Computed values

r²SCAN+rVV10 run on (100) TeSe₂ surface in C2 finished: specific surface energy = 0.20 J/m²
r²SCAN+rVV10 run on (101) Bi₂AgF₁₂ surface in P-1 finished: specific surface energy = 0.21 J/m²
r²SCAN+rVV10 run on (001) GeI₃ surface in Pnma finished: specific surface energy = 0.13 J/m²
DFT (r2SCAN) run on CaRh in Cmcm, (100) surface finished: specific surface energy = 0.74 J/m²
r²SCAN+rVV10 run on SiI2Br in C2/m, (33-1) surface finished: specific surface energy = 0.11 J/m²
DFT (r2SCAN) run on (001) Zn₃NaRbO₄ surface in Cm (remark: may be polar) finished: specific surface energy = 1.08 J/m²
DFT (r2SCAN) run on (112) zinc dichloride surface in I-42d finished: specific surface energy = 0.29 J/m²
r²SCAN+rVV10 run on (10-11) palmierite-type Nb₂Ba₃O₈ surface finished: specific surface energy = 0.76 J/m²
DFT (r2SCAN) run on (21-30) hexagonal GaYO₃ surface in P6₃cm finished: specific surface energy = 1.02 J/m²
r²SCAN+U run on (01-12) FeTlF₆ surface in R-3 finished: specific surface energy = 0.56 J/m²
DFT (r2SCAN) run on larnite (C2S), (100)-oriented surface finished: specific surface energy = 1.02 J/m²
DFT (r2SCAN) run on (210) GaNiHf₄ surface in P4/mcc finished: specific surface energy = 2.09 J/m²
DFT (r2SCAN) run on Sr2TeF2 in I4/mmm, (001) surface finished: specific surface energy = 0.66 J/m²
DFT (r2SCAN) run on (210) FeB-type thorium monosilicide surface finished: specific surface energy = 1.20 J/m²
DFT (r2SCAN) run on (001) chalcopyrite-type NaPN₂ surface finished: specific surface energy = 1.87 J/m²
DFT (r2SCAN) run on La2MgO4 in Cmce, (100) surface finished: specific surface energy = 1.06 J/m²